Formula; Space group; System; Method; Remark; Surface energy σ [J m⁻²]
LaGeSe3; R-3; (0001) surface; r2SCAN+rVV10; -; 0.12
Ir3NiSi2 (201) surface; No. 115; spin polarization neglected; r2SCAN; -; 2.27
SnZnN2 (113) surface; No. 115; -; r2SCAN; -; 1.92
Mg4Th2SrNa2P4N2S (001) surface; No. 139; -; r2SCAN+rVV10; -; 0.41
orthorhombic ZrCaO3 (001) surface; No. 62; -; r2SCAN; -; 1.30
ordered K0.5Na2.5As (031) surface; No. 71; -; r2SCAN+rVV10; may be polar; 0.39
Hf2CeO6 (010) surface; No. 60; -; r2SCAN; -; 1.37
Cu2Zr2Mg (001) surface; No. 127; -; r2SCAN; -; 1.73
Al2BeSiO6 (010) surface; No. 53; -; r2SCAN; -; 1.62
TiInScO5 (201) surface; No. 62; -; r2SCAN; -; 1.05
Co7Zn4Si; Immm; (101) surface; r2SCAN; -; 1.89
TcMo16Zn7O56 (010) surface; No. 1; -; r2SCAN; -; 0.21